Computed values

[DFT (r2SCAN)] orthorhombic MoWTl2O8 [Immm]: atomic volume = 13 A^3/atom
[PET-OMat-S+D3(BJ) (machine-learned potential)] rhombohedral TiSn2S3Se3 [R3], uniaxial strain ε = +2% along [11-20]: atomic volume = 23 A^3/atom